Simulation summary

Within MS-B86bl, MgOsO4 in No. 65 (remark: doubtful: the gap is so narrow that the bands may be inverted) is found to have an average electron effective mass of 3.38 m_e.